Relaxed structures from a DFT study of N on Si's site near the interface of SiO2 on Si(001)

They can include metastable forms and reference structures, such as a clean host or a free molecule. Learned potentials proposed many of the starting structures, and made any amorphous part.

A periodic cell (H12NO172Si331, charge -1), relaxed in HSE06:
516
Lattice="12.1738 12.1738 0 -12.1738 12.1738 0 -0.3008 0.1299 29.8115" pbc="T T T"
O 0.961 8.326 0.044
O 0.959 20.5 0.038
O 5.967 6.069 0.14
Si 9.329 11.238 0.139
O 5.96 18.265 0.126
Si -2.845 11.268 0.169
O -8.362 13.549 0.261
O 3.806 13.55 0.257
Si 2.456 8.945 0.437
Si 2.452 21.13 0.429
O -1.755 10.138 0.526
O -1.769 22.279 0.519
Si -9.915 13.099 0.582
Si 2.255 13.093 0.579
Si 4.478 5.55 0.664
Si -4.727 6.626 0.699
Si -0.457 7.684 0.671
Si 7.092 10.536 0.684
Si -5.078 10.572 0.686
Si -6.888 14.09 0.745
Si 5.288 14.084 0.727
Si 4.476 17.736 0.652
Si -4.725 18.787 0.715
Si -0.459 19.851 0.658
Si -0.276 3.915 0.78
Si -0.288 16.078 0.785
Si -2.626 3.296 0.927
O 9.809 12.498 1.006
Si -2.634 15.464 0.955
O -2.4 12.49 1.108
Si -9.86 10.983 1.718
Si 2.317 10.976 1.714
Si 3.509 19.517 1.846
Si 3.505 7.326 1.861
Si -1.282 21.593 1.946
Si 1.108 2.436 1.986
Si -0.085 5.876 2.025
Si -4.978 8.59 1.971
Si 7.176 8.559 2
Si -1.274 9.444 1.953
Si 6.102 12.243 1.958
Si -6.074 12.26 1.989
Si 1.098 14.6 1.986
Si -0.083 18.047 2.016
Si -3.779 4.979 2.056
Si -7.37 15.909 2.104
Si 4.809 15.912 2.079
Si -3.783 17.142 2.092
Si 9.637 13.57 2.231
Si -2.569 13.593 2.305
Si 0.513 10.407 3.197
Si 4.167 11.55 3.175
Si -8.019 11.577 3.198
Si 0.493 22.575 3.173
Si 1.762 6.62 3.304
Si -6.86 8.013 3.267
Si 5.295 7.957 3.317
Si 2.91 15.313 3.335
Si 1.758 18.819 3.286
Si 2.908 3.139 3.36
Si -1.952 5.56 3.403
Si -3.139 9.102 3.363
Si 9.028 9.08 3.36
Si 6.626 16.462 3.425
Si -1.935 17.732 3.419
Si -0.615 1.768 3.454
Si -4.433 12.899 3.541
Si 7.792 12.859 3.459
Si -0.611 13.949 3.484
Si -5.559 16.453 3.464
Si 1.123 8.537 4.567
Si -8.674 13.398 4.626
Si 3.536 13.391 4.579
Si 1.118 20.73 4.565
Si -1.322 3.675 4.685
Si -6.19 6.182 4.659
Si -7.433 9.809 4.653
Si 4.741 9.791 4.655
Si -3.743 10.97 4.704
Si 8.426 10.952 4.686
Si -0.056 12.102 4.749
Si -1.317 15.85 4.718
Si 2.357 17.091 4.742
Si -0.077 24.263 4.714
Si 2.328 4.892 4.784
Si 5.933 6.11 4.756
Si -2.523 7.346 4.785
Si 7.186 14.658 4.799
Si -2.537 19.513 4.793
Si -5.072 14.69 4.912
Si -0.64 7.943 6.046
Si 2.925 9.144 5.995
Si -5.591 10.376 6.033
Si 6.583 10.361 6.028
Si 10.242 11.556 6.049
Si -10.485 12.82 6.023
Si 1.775 12.776 6.035
Si 5.319 14.011 6.032
Si -0.659 20.149 6.039
Si 2.918 21.359 5.999
Si 0.485 4.213 6.063
Si -4.38 6.741 6.075
Si -1.914 11.547 6.075
Si -3.132 15.249 6.107
Si 9.05 15.243 6.075
Si 0.51 16.478 6.063
Si 4.194 17.715 6.056
Si -4.389 18.898 6.091
Si 4.131 5.421 6.194
Si -6.973 14.062 6.182
Si 1.215 2.458 7.416
Si -3.736 4.905 7.413
Si -0.044 6.079 7.378
Si 3.571 7.346 7.396
Si -4.973 8.57 7.419
Si 7.206 8.56 7.427
Si -1.287 9.735 7.429
Si -9.827 11.028 7.369
Si 2.353 10.953 7.392
Si -6.191 12.21 7.393
Si 5.967 12.193 7.383
Si -2.503 13.403 7.412
Si 9.642 13.4 7.392
Si 1.146 14.627 7.376
Si 4.777 15.86 7.387
Si -3.745 17.078 7.442
Si -0.072 18.314 7.402
Si 3.563 19.551 7.385
Si -1.291 21.945 7.426
Si -7.572 15.797 7.754
Si -0.67 1.862 8.646
Si -1.881 5.509 8.741
Si 1.825 6.553 8.741
Si -8.054 11.77 8.741
Si -4.348 12.826 8.747
Si 7.801 12.819 8.721
Si -0.666 14.011 8.75
Si 2.96 15.258 8.742
Si 5.399 7.929 8.784
Si -6.807 8.017 8.772
Si -3.128 9.141 8.776
Si 0.553 10.323 8.767
Si 4.165 11.568 8.752
Si -5.56 16.45 8.799
Si 6.6 16.476 8.754
Si -1.894 17.694 8.764
Si 1.755 18.915 8.751
Si -3.123 21.327 8.776
Si 0.539 22.601 8.753
N -8.608 15.468 9.204
Si 2.642 4.636 9.992
Si -8.571 13.815 9.962
Si -0.069 0.111 10.075
Si -1.237 3.659 10.059
Si -6.191 6.142 10.116
Si -2.519 7.294 10.119
Si 1.173 8.434 10.071
Si 4.799 9.765 10.116
Si -7.418 9.899 10.089
Si -3.727 11.004 10.094
Si 8.444 11.017 10.09
Si -0.051 12.189 10.108
Si 3.571 13.424 10.088
Si -4.898 14.65 10.14
Si 7.241 14.652 10.099
Si -1.248 15.86 10.108
Si 2.384 17.085 10.105
Si -2.513 19.491 10.138
Si 1.135 20.752 10.078
Si -6.14 18.278 10.162
Si 0.694 4.209 11.336
Si -10.374 12.976 11.344
Si -3.08 3.108 11.431
Si -0.667 7.903 11.432
Si 2.962 9.119 11.428
Si -9.213 9.184 11.416
Si -5.563 10.423 11.442
Si -1.898 11.621 11.446
Si 10.282 11.652 11.428
Si 5.405 14.034 11.434
Si -6.756 14.057 11.441
Si -0.672 20.121 11.447
Si 4.215 5.489 11.524
Si -4.347 6.684 11.486
Si 6.626 10.407 11.454
Si 1.757 12.832 11.472
Si -3.07 15.281 11.477
Si 0.589 16.457 11.467
Si 4.181 17.691 11.504
Si -4.318 18.869 11.521
Si 0.051 6.05 12.706
Si -4.978 8.562 12.748
Si -1.315 9.753 12.737
Si 2.344 10.952 12.744
Si -9.804 11.066 12.66
Si -1.319 21.971 12.74
Si 3.56 7.342 12.84
Si 7.217 8.567 12.783
Si -6.161 12.249 12.808
Si 6.009 12.236 12.813
Si -2.465 13.469 12.818
Si 9.691 13.484 12.8
Si 4.82 15.829 12.832
Si -0.014 18.291 12.791
Si 3.545 19.554 12.821
Si 1.203 2.497 12.871
Si -3.705 4.862 12.882
Si 1.204 14.659 12.88
Si -7.315 15.83 12.866
Si -3.697 17.045 12.922
Si 0.546 22.562 14.013
Si -1.759 5.491 14.104
Si -6.784 7.993 14.13
Si 5.401 7.982 14.148
Si -3.169 9.2 14.075
Si 9.021 9.225 14.103
Si 0.516 10.32 14.067
Si -8.022 11.583 14.088
Si 4.152 11.556 14.105
Si -4.327 12.937 14.147
Si 7.842 12.936 14.144
Si -0.663 1.915 14.184
Si 1.758 6.684 14.211
Si -0.655 14.078 14.203
Si -1.788 17.698 14.176
Si 1.758 18.893 14.219
Si -9.099 15.197 14.266
Si 3.067 15.196 14.272
Si -5.557 16.409 14.296
Si 6.6 16.406 14.254
Si -2.416 7.387 15.357
Si -3.788 11.066 15.401
Si 8.391 11.085 15.421
Si -0.082 12.148 15.398
Si -12.249 12.17 15.385
Si -2.431 19.594 15.411
Si -6.175 6.178 15.453
Si 1.074 8.533 15.522
Si -7.388 9.806 15.493
Si 4.793 9.79 15.52
Si -6.169 18.352 15.486
Si 1.083 20.767 15.493
Si -1.233 3.722 15.605
Si 2.519 4.895 15.583
Si -8.565 13.287 15.605
Si 3.601 13.274 15.606
Si -1.226 15.894 15.621
Si 2.518 17.084 15.577
Si 7.158 14.576 15.732
Si -4.995 14.571 15.753
Si -4.198 6.605 16.596
Si -4.202 18.785 16.638
Si -5.722 10.936 16.731
Si 6.457 10.934 16.75
Si -1.878 11.424 16.688
Si 10.311 11.452 16.692
Si -0.907 8.446 16.833
Si 2.853 9.347 16.786
Si -9.312 9.367 16.777
Si -10.377 12.28 16.78
Si 1.789 12.267 16.786
Si -0.889 20.658 16.838
Si -3.271 3.573 16.857
Si 0.699 4.318 16.908
Si -3.256 15.746 16.879
Si 0.706 16.495 16.913
Si 4.324 5.575 16.994
Si -6.625 13.221 16.982
Si 5.544 13.218 16.982
Si 4.332 17.752 16.978
O -3.861 5.084 17.096
O -3.845 17.26 17.111
O -1.424 9.939 17.201
O -1.41 22.146 17.223
O -9.823 10.828 17.292
O 2.337 10.81 17.291
O 0.415 5.759 17.606
O 0.422 17.934 17.613
H -7.365 16.524 17.697
H 4.818 16.524 17.676
O -4.284 7.663 17.838
H -2.121 12.293 17.87
H 10.08 12.336 17.866
O -4.295 19.818 17.898
O 3.099 8.42 18.129
O -5.295 10.164 18.129
O 6.891 10.164 18.148
O 3.118 20.602 18.11
O 1.062 3.33 18.158
O -10.897 12.926 18.183
O 1.282 12.92 18.19
O 1.076 15.501 18.154
O -0.829 7.83 18.344
O -0.781 20.03 18.342
O -2.942 3.122 18.4
O -2.917 15.311 18.422
Si 4.167 7.299 18.631
Si 4.178 19.474 18.616
Si -0.462 6.345 18.823
Si -5.116 8.686 18.763
Si 7.045 8.687 18.794
Si -0.445 18.539 18.826
O -6.59 8.05 18.926
O 5.562 8.068 18.939
Si 1.591 2.08 19.026
O -1.798 5.47 18.988
Si 1.596 14.252 19.028
O -1.79 17.678 19.002
Si -7.564 13.499 19.196
Si 4.612 13.496 19.198
O -8.972 14.346 19.23
O 3.205 14.343 19.237
Si -2.503 4.15 19.58
Si -2.486 16.351 19.595
O -7.852 12.01 19.813
O 4.324 12.008 19.817
O 3.74 6.726 20.115
O 3.744 18.903 20.1
O 0.405 6.354 20.166
O -4.313 8.84 20.155
O 7.834 8.837 20.191
O -6.545 14.279 20.186
O 5.634 14.276 20.186
O 0.423 18.546 20.168
O 0.781 1.974 20.426
O -3.765 4.635 20.436
O 0.781 14.152 20.426
O -3.754 16.826 20.447
O -1.419 3.399 20.473
O -1.398 15.605 20.489
H -10.045 11.004 20.607
H 2.131 11.003 20.615
O -6.083 17.912 20.802
O 6.087 17.904 20.795
H 2.412 7.959 21.06
O -3.437 11.144 21.142
Si -8.712 11.39 21.064
Si 3.463 11.391 21.072
O 10.59 13.041 21.143
O -1.588 13.061 21.14
O -4.179 13.627 21.101
O 7.999 13.626 21.098
H 2.409 20.154 21.074
Si -0.638 2.192 21.169
O 8.729 11.139 21.152
Si -0.634 14.379 21.173
Si 4.715 6.361 21.378
Si 4.711 18.532 21.367
Si -4.899 4.918 21.523
Si -4.046 9.692 21.503
Si 8.118 9.693 21.531
Si -5.629 14.193 21.513
Si 6.549 14.19 21.513
Si -4.896 17.097 21.529
Si 0.54 6.968 21.647
O 1.722 8.06 21.721
O -7.968 10.102 21.698
O 4.208 10.107 21.712
Si -3.056 12.613 21.668
Si 9.117 12.609 21.668
Si 0.543 19.146 21.655
O 1.73 20.233 21.748
O -0.841 7.678 22.058
O -5.452 15.688 22.097
O 6.722 15.685 22.1
O -0.841 19.856 22.061
O -7.126 7.695 22.196
O 5.052 7.7 22.205
O -8.826 12.527 22.214
O 3.349 12.532 22.218
O 4.013 5.235 22.294
O -5.452 9.801 22.276
O 6.719 9.811 22.315
O 4.005 17.407 22.282
O -2.992 9.006 22.494
O -2.996 21.178 22.512
O 0.789 5.707 22.626
Si -6.934 9.251 22.585
Si 5.236 9.254 22.603
O 0.781 17.878 22.627
O -0.398 2.654 22.7
O -6.321 13.259 22.65
O 5.855 13.257 22.65
O -0.392 14.826 22.708
O -4.4 5.812 22.776
O -4.401 17.985 22.788
O -2.21 4.56 23.208
Si -1.794 8.234 23.218
Si -7.847 13.316 23.219
Si 4.331 13.318 23.223
O -8.284 14.864 23.171
O 3.896 14.866 23.178
O -2.212 16.727 23.216
Si -1.792 20.405 23.227
O -3.128 12.704 23.284
O 9.04 12.708 23.282
Si 3.877 4.241 23.562
Si 3.878 16.42 23.558
Si -1.165 3.506 23.841
Si -1.162 15.677 23.848
Si -3.221 5.636 23.869
Si -3.219 17.805 23.878
O -2.438 7.026 24.088
O -2.431 19.193 24.095
Si 1.08 5.323 24.157
O -0.923 9.153 24.233
O -7.162 9.422 24.186
O 4.997 9.414 24.203
Si 1.079 17.497 24.158
O -0.924 21.326 24.24
O 2.46 4.522 24.262
O 2.461 16.7 24.26
O -0.869 12.404 24.488
O 11.3 12.409 24.489
Si -2.316 13.103 24.614
Si 9.853 13.108 24.61
O 5.042 16.716 24.648
O -0.079 4.329 24.707
O -7.946 12.64 24.694
O 4.234 12.639 24.697
O -0.078 16.502 24.713
O -7.135 16.7 24.657
O -2.056 2.519 24.753
O -2.051 14.687 24.758
O 1.146 6.671 25.024
O -10.486 11.992 24.986
O 1.698 11.989 24.987
O 1.142 18.849 25.02
O 4.785 7.052 25.163
O 4.794 19.24 25.159
O -3.772 5.111 25.284
O -3.772 17.279 25.292
Si -6.742 8.518 25.467
Si 5.425 8.501 25.476
O -5.12 8.514 25.64
O 7.048 8.488 25.644
Si -11.958 12.148 25.636
Si 0.224 12.145 25.634
Si -1.004 9.367 25.845
Si -9.097 12.282 25.778
Si 3.085 12.276 25.781
Si 4.935 5.607 25.858
O -3.097 12.623 25.922
O 9.067 12.626 25.913
Si 4.94 17.793 25.852
Si -1.011 21.541 25.851
O -2.589 9.416 26.13
O -2.598 21.577 26.134
O -0.246 10.734 26.31
O -0.258 22.912 26.313
Si 1.122 7.369 26.477
O 2.252 8.523 26.519
Si 1.121 19.546 26.474
O 2.255 20.697 26.513
O 0.313 1.297 26.605
O -0.31 8.12 26.628
O 0.32 13.47 26.6
O -0.309 20.298 26.632
Si -4.104 9.274 26.655
Si 8.059 9.264 26.653
O -8.878 11.01 26.743
O 3.305 11.003 26.745
O -5.901 17.903 26.738
O 6.277 17.913 26.733
Si -4.427 5.076 26.755
O 3.677 5.205 26.767
O 7.45 10.758 26.814
O -9.272 13.569 26.751
O 2.908 13.561 26.758
Si -4.428 17.251 26.763
O 3.68 17.39 26.759
O -7.371 8.996 26.883
O 4.802 8.978 26.895
O -4.7 10.767 26.852
Si -3.887 12.115 27.218
Si 8.273 12.097 27.197
O -4.715 15.741 27.234
O 7.444 15.735 27.206
Si -8.867 9.486 27.271
Si 3.309 9.479 27.278
Si -10.619 14.093 27.49
Si 1.559 14.092 27.488
O 1.743 3.54 27.642
O 1.395 6.195 27.577
O 1.75 15.714 27.635
O 1.393 18.368 27.569
Si 2.481 4.994 27.821
O -3.462 5.888 27.774
O -4.903 13.233 27.763
O 7.278 13.221 27.765
Si 2.483 17.171 27.811
O -3.467 18.073 27.775
O -4.013 8.477 28.053
O -4.028 20.657 28.062
O 9.292 11.702 28.382
O -2.867 11.771 28.422
Si -4.895 14.697 28.445
Si 7.281 14.696 28.426
Si -3.448 7.156 28.819
Si -3.454 19.335 28.824
O -9.178 9.386 28.857
O 2.999 9.38 28.865
O -10.895 13.382 28.917
O 1.273 13.387 28.916
H -0.183 4.284 29.18
H -0.201 16.433 29.182
O 3.165 5.167 29.279
H 6 10.441 29.257
H -6.179 10.498 29.262
O -6.287 14.765 29.282
O 5.889 14.76 29.266
O 3.162 17.348 29.27
O -1.922 19.595 29.345
O -1.922 7.426 29.357
O -3.63 14.978 29.401
O 8.55 15.003 29.366
